Calculated properties

Compound	System	Functional	V/N [Å^3/atom]
spinel ZnGa2O4	uniaxial strain ∥ [110]: +3%	r²SCAN	10.4